Simulation summary

Task: estimate the rev-vdW-DF2 result for substitutional O at the Ti site 1.3 Å below the Al-terminated γ-TiAl(110) surface (Miller indices refer to the four-atom cell, O relaxes away from the lattice site) (remark: this method missed its lab check on pure metals).
Answer: formation energy of substitutional O on the Ti site relative to H2O(g) − H2(g) and Ti(s) -0.52 eV and E_seg (vs. equivalent site 4.2 Å deep, negative when this site is preferred) -0.54 eV

Q: What does r²SCAN give for titanium on the Al sublattice at the Σ3 (111)[1-10] symmetric tilt grain boundary in NiAl with the CsCl structure (with 7.04 solute atoms per square nanometre)?
A: The d_min(Ti-Ni) is 2.40 Å, the d_min(Ti-Al) is 2.93 Å, the Bader charge of the Ti solute is 1.38 e and the expansion normal to the boundary relative to the clean boundary is 0.04 Å.

Task: estimate the r2SCAN+rVV10 result for the Y_W-V_S defect pair in a free-standing 2H-WS2 monolayer (remark: a further charge may be stable).
Answer: ground-state charge for electron chemical potential at midgap -1 e

Q: What does rev-vdW-DF2 give for Ir(CH2CHCCH2)Cp adsorbed on Ir(211)?
A: The net adsorbate charge (Bader partitioning of the electron density) is -0.26 e, the adsorbate-induced work function change, one adsorbate per 1.82 nm² is -0.85 eV and the highest harmonic wavenumber of the adsorbate is 3114 cm^-1.

Task: estimate the ωB97X-D3(BJ) result for gaseous FeMe2⁺ (quartet, cation of: dimethyliron).
Answer: Hirshfeld charge of the iron atom 0.71 e, q_Hirshfeld per Me ligand 0.15 e, Hirshfeld spin population on the Fe atom 3.12 and Hirshfeld N_α − N_β for each methyl ligand -0.06

Q: What does one-shot HSE06 on r2SCAN+rVV10 orbitals and geometries give for a free-standing θ-Al2O3(001) slab (C2/m) with 8 cation layers (indices in the a, b, c = 11.8, 2.9, 5.6 Å setting, adsorbate-free) (remark: this method missed its lab check; the k-mesh can miss a band edge)?
A: The bulk-referenced ionization potential (average of the two surfaces) is 11.01 eV.

Q: What does HSE06 ΔSCF on r2SCAN geometries give for an O atom (neighbours Ga at 1.88 Å (which has 4 O), Zn at 1.98 Å (4 O), In at 2.11 Å (5 O)) in melt-quenched amorphous InGaZnO4 (quench rate 270 K/ps) (melt-quench model no. 7, without defects) (remark: not checked against measurements; a learned potential made the glass)?
A: The O 1s core-level shift (CLS) from the mean O binding energy in the pristine film is -0.06 eV.

Task: estimate the GGA-PBEsol result for a foreign Si atom on the (111) crystal face of Cu in Fm-3m (silicon coverage of one atom per 7.6 Å of step, on unreconstructed vicinal (332) with terraces of width 11.7 Å and close-packed B steps exposing triangular microfacets) (remark: not checked against measurements; sensitive to the k-mesh; the binding is too near zero to tell its sign).
Answer: step-edge binding energy E_b (most favourable terrace site to most favourable step site, positive for attraction to the step) 0.04 eV, ΔE_step per unit step length (Si, terrace → step) -5 meV/Å, base-10 logarithm of the occupation of the most favourable step site relative to the most favourable terrace site (dilute Boltzmann approximation, 25 °C) 0.7, base-10 logarithm of the occupation of the most favourable step site relative to the most favourable terrace site (dilute Boltzmann approximation, 200 °C) 0.4 and base-10 logarithm of the occupation of the most favourable step site relative to the most favourable terrace site (dilute Boltzmann approximation, 400 °C) 0.3

Task: estimate the ωB97M-V//r2SCAN+rVV10 result for the reaction O-H* + MoCp2H2 → O-MoH2(C5H5)* + CpH (MoCp2H2 = bis(cyclopentadienyl)dihydridomolybdenum) on hydroxylated monoclinic ZrO2(-111) with 4.5 bridging OH nm⁻² (1.33 nm² supercell) (remark: r2SCAN+rVV10 missed its lab check on barriers; its electronic state is in doubt).
Answer: E_TS − E(separated reactants) 0.95 eV

Q: What does PBE0-D3(BJ)//ωB97X-D3(BJ) give for the gas-phase electron-impact dissociative ionization Mg(NH2)2 + e⁻ → NH2⁺ + Mg(NH2) + 2e⁻ (remark: not checked against measurements)?
A: The minimum energy thermochemically required for the reaction at 0 K is 14.48 eV.

Q: What does RPBE//r2SCAN+rVV10 give for the reaction Mg* + TaCl5(g) → [1 Ta in Mg's place, with 3 Cl adsorbed]* + MgCl2(g) at a top Mg atom (originally bonded to 5 O) on pristine MgO(100) surface (1.41 nm² surface cell) (remark: not checked against measurements)?
A: The conversion reaction energy is -0.90 eV.

Q: What does HSE06 on r2SCAN geometries give for Sn-doped Ge (Fd-3m, 8.1×10²⁰ cm⁻³, 1.85 at.% substitutional Sn) (non-SOC calculation, ordered array of neutral impurities, host at its undoped r2SCAN lattice constants, conduction band edge defined at L) (remark: not checked against measurements)?
A: The CBM-referenced Gamma-valley energy of the dopant-free host is -0.035 eV, the Δ(E_Γ − E_c) of the Γ conduction valley on doping is -0.013 eV, the E_c(0.81 ΓX) − E_CBM in the undoped host is 0.318 eV and the energy shift upon doping of the conduction valley at 0.81 of the Γ–X distance, measured from the band edge is -0.024 eV.

Task: estimate the HSE result for interstitial O in h-BN in P63/mmc (remark: a further charge may be stable; a lower state may be missing; this method missed its lab check).
Answer: maximum stable charge state, q_max 0.00 e and lowest stable charge state -2 e

Q: What does PBEsol ΔSCF on r2SCAN+rVV10 geometries give for a C atom (bonded to 3 H and C; 2.5 Å above the adsorbate-free surface's top heavy atom) of intact adsorbed acetylacetone (enol) on Mo(110)-(2×1) with 0.5 ML of O in threefold hollow sites (adsorbed at a surface density of 0.89 × 10¹⁴ per cm²) (remark: its lab check passed, but had no case like this; at best metastable, as a reacted form is lower)?
A: The Fermi-referenced C 1s XPS binding energy calibrated to a single measured peak is 284.89 eV.

Task: estimate the LAK on r2SCAN geometries result for an O atom (of a hydroxyl; neighbours In at 2.17 Å (which has 5 O), In at 2.32 Å (6 O), In at 2.43 Å (5 O); H at 0.977 Å; 0.98 Å from the defect) at an O vacancy holding two H (charge +2; as one H on metal and a hydroxyl; the missing O was bonded to 3 In; nearest metals In at 2.1 Å, In at 2.5 Å, Zn at 2.8 Å, In at 2.9 Å and Zn at 3.4 Å) in amorphous indium gallium zinc oxide with an atomic ratio of In:Ga:Zn = 4:2:3 (remark: such values missed their lab check; a learned potential made the glass).
Answer: C_Q (e²qQ/h) of ¹⁷O -6.07 MHz and EFG tensor asymmetry 0.55

Task: estimate the r2SCAN+rVV10//rev-vdW-DF2 result for the reaction RhCp(CO)2(g) + 2 Al(CH3)2Cl(g) → RhAl(s) + Al(CH3)Cl2(g) + CpH(g) + 3/2 C2H2(g) + 2 CO(g) + 5/2 H2(g) (remark: this method missed its lab check, putting depositions too far uphill).
Answer: ΔE_rxn (electronic) 4.52 eV, ΔG at 200 °C with each gas at 1 bar 1.06 eV, ΔG at 300 °C with each gas at 1 bar 0.47 eV and ΔG at 400 °C with each gas at 1 bar -0.12 eV